r²SCAN ΔSCF on r²SCAN+rVV10 geometries predicts that a surface Hf atom (bonded to 7 O and F; 5.5 Å below the adsorbate-free surface's top heavy atom) beside intact adsorbed AlMe3 on monoclinic HfO2 (-111) surface after fluorination (18.3 × 10¹⁴ F atoms/cm²) (surface concentration Γ = 0.76 nm⁻²) (remark: its lab check passed, but had no case like this; the surface is metastable, as it has a lower form; partly dissociated, with a bond stretched by over 18%; its calibration, in a metal, may not carry over; at best metastable, as a reacted form is lower; a bond of the surface opens; less sure for a transition metal in a compound) has a Hf 4f7/2 binding energy (referenced to the vacuum level of the adsorbate-free surface, calibrated to one measured line) of 23.84 eV.

LDA predicts that Zn-doped wurtzite BeO with Zn on 50% of cation sites (fully relaxed, one Be24Zn24O48 SQS, uniform switching through the layered hexagonal (P6_3/mmc) structure) has a spontaneous polarisation along c, taken as half the switched charge of 103.7 μC cm⁻².

r²SCAN+rVV10 gives the reaction Y-O-H* + Sn(NMe2)4 → Y-O-Sn(NMe2)3* + HNMe2 (next cycle's ligand exchange; following O-H* + YCp3 → O-Y(C5H5)2* + CpH and then O-Y(C5H5)2* + H2O → O-Y(C5H5)(OH)* + CpH and then O-Y(C5H5)(OH)* + H2O → O-Y(OH)2* + CpH; the grafted Y is bonded to three O and one OH of the surface) on (101) face of α-cristobalite (SiO2) bearing 4.9 single silanols (≡Si–OH) per square nanometre (calculated in a cell of 1.63 square nanometers) (remark: a surface group had already gained or lost an atom, unlike in the equation; the starting fragment isn't quite the equation's; charges from the smooth valence density) a QTAIM charge on the reacting O atom at the transition state of -1.31 e, a QTAIM charge on the reacting H atom at the transition state of 0.57 e, a QTAIM charge on the reacting Sn atom at the transition state of 2.12 e and a QTAIM charge on the reacting N atom at the transition state of -1.24 e.

PBE0-D3(BJ)/SMD//B3LYP-D4 gives HO2⁻ oxidation of the Si-Si bond in SiH3-SiH3, a cluster model of silicon, in water (multistep oxidation pathway, [etchant] = 1 M, without additional explicit water) (remark: this method missed its lab check; with so few waters the separated reactants lie too high, so the etchant seems too reactive) a ΔGPC relative to isolated reactants (T = 25 °C) of -503.3 kJ mol⁻¹.

PBEsol ΔSCF on r²SCAN+rVV10 geometries predicts that a surface Zr atom (bonded to 6 O, and to N of the adsorbate; 1.4 Å below the adsorbate-free surface's top heavy atom) beside intact adsorbed Hf(NMe2)4 on hydroxylated (-111) face of monoclinic-phase ZrO2 bearing 4.5 bridging OH groups per square nanometer (surface concentration Γ = 0.75 nm⁻²) (remark: its lab check passed, but had no case like this; its calibration, in a metal, may not carry over; a bond of the surface opens; less sure for a transition metal in a compound) has a Zr 3d5/2 binding energy (referenced to the vacuum level of the adsorbate-free surface, calibrated to one measured line) of 185.70 eV.

harmonic transition-state theory on r²SCAN+rVV10//rev-vdW-DF2 predicts that the reaction MoH2Cp2* + H* → MoH2(Cp)* + CpH* on Mo(321) (remark: the same calculation in rev-vdW-DF2 missed its lab check on barriers; an adsorbate's ring lies on the surface, and has nearly left its metal; only an estimate, as no saddle converged) has a log10 of the forward rate constant in site⁻¹ s⁻¹ at 200 °C and unit coverages of -6.6, a log10 of the forward rate constant in site⁻¹ s⁻¹ at 300 °C and unit coverages of -3.3 and a log10 of the forward rate constant in site⁻¹ s⁻¹ at 400 °C and unit coverages of -1.0.

r²SCAN+rVV10 on rescaled r²SCAN geometries gives the bound B–vacancy pair, with the vacancy on the Al site, in TiAlN2 [I4_1/amd] (B incorporated from B2H6 (releasing H2), 3 N neighbours, one Ti_Al antisite, including vacancy formation, removed Al referred to elemental Al) (remark: not checked against measurements) a solution energy without ZPE correction of 2.78 eV and a ZPE-corrected solution energy (ZPE from r2SCAN) of 2.48 eV.

r2SCAN gives a Zn atom (bonded to 5 O; to 4 O without the defect; 3.72 Å from the defect) at interstitial H (charge +1; as a hydroxyl; nearest metals Zn at 2.4 Å, Ga at 2.4 Å, Zn at 2.6 Å, In at 2.7 Å and Ga at 2.8 Å) in amorphous oxide with a metal composition of In:Ga:Zn = 1:1:4 (remark: not checked against measurements; a learned potential made the glass; includes a lasting rearrangement of the glass; without the cell's charged background, about 0.2 eV higher per unit of positive charge; with the core hole its sign may differ) an initial-state ΔBE(Zn 1s) vs. the Zn mean in the defect-free film of 0.29 eV and a ΔEB(Zn 1s, initial state) with respect to the same site in the defect-free cell of 0.06 eV.

LDA gives ZrO2:Y,H (P21/c monoclinic) with 6.25% cation-site Y and 3.12% anion-site H (fully relaxed, single Zr30Y2O62H2 SQS) (remark: not checked against measurements) an energy relative to the polar orthorhombic Pca2_1 phase of -32.5 meV per formula unit.

rev-vdW-DF2 gives an ordered monolayer of the amine C18H39N (R-NH2 → RNH2*, R = octadecyl) on clean wurtzite ZnO(10-10) slab (grafting density 3.98 molecules/nm², 2 per simulation cell) (remark: this kind of calculation missed its lab check; such changes were mostly too negative) a work function shift ΔΦ on coating (vacuum-level step, excluding band bending) of -2.45 eV.

PW6B95-D3(BJ)//ωB97X-D3(BJ) gives the gas-phase oxidative addition Pt(CH3)2(cod) + PH3 → PtH(CH3)2(PH2)(cod) (cod: 1,5-cyclooctadiene) (remark: the same calculation in ωB97M-V missed its lab check on activation energies) an enthalpy of activation at 298 K (singlet pathway, from separated reactants) of 90.8 kJ mol⁻¹.

r²SCAN+rVV10 predicts that the reaction O-SnCl3* + H2O → O-SnCl2(OH)* + HCl (co-reactant's ligand exchange; following O-H* + SnCl4 → O-SnCl3* + HCl; the grafted Sn is bonded to one O and one OH of the surface) on a-InGaZnO4 (6.9 OH/nm²) (calculated in a cell of 1.16 square nanometers) (remark: includes a rearrangement of the surface; one patch of a glass that a learned potential made; other bonds change too) has a ΔE_ZPE for reactant adsorption before reaction of 0.08 eV.

r²SCAN molecular dynamics gives the recoil ejection of Ru from the surface of initially clean Ru(0001) surface with O at a coverage of 4.0 × 10¹⁴ cm⁻² (Ru kicked along the outward surface normal with 9.804 eV, bonded by 9 Ru-Ru and 1 Ru-O bonds, 1.13 Å beneath the topmost atom, 0.76 nm² supercell, T = 0 K, single trajectory) a change in potential energy ΔU at t = 127.15 fs of 8.12 eV and a change in potential energy ΔU at t = 163.15 fs of 8.49 eV.

harmonic transition-state theory on RPBE//rev-vdW-DF2 gives the reaction Al(N(CH3)2)2Cl* → Al(N(CH3)2)Cl* + N(CH3)2* on Al/Ru-terminated RuAl(110) a log10 k_fwd (s⁻¹) at 200 °C of 5.3, a log10 k_fwd (s⁻¹) at 300 °C of 6.6, a log10 k_fwd (s⁻¹) at 400 °C of 7.5, a log10 of the reverse rate constant in s⁻¹ at 300 °C, per site at unit coverages of 8.0 and a log10 of the fraction of gas-phase collisions with the surface that lead to reaction at 300 °C of -3.7.

r²SCAN on r²SCAN+rVV10 geometries gives intact adsorbed SiMe3(NMe2) on (2×2) adatom and rest-atom reconstruction of bare Si(111) (surface concentration Γ = 0.65 nm⁻²) (remark: the real surface's full reconstruction is left out) a ΔVL on adsorption with respect to the adsorbate-free substrate of -1.45 eV.

r2SCAN predicts that a free-standing 1.47 nm diameter [100] nanowire of OsAl [Pm-3m] (38 atoms per repeat, as Al19Os19) (remark: not checked against measurements; magnetic here, unlike the bulk, perhaps spuriously) has an E − E_bulk per atom at 0 K of 0.654 eV/atom and a surface excess energy based on nominal area at 0 K of 2.87 J/m2.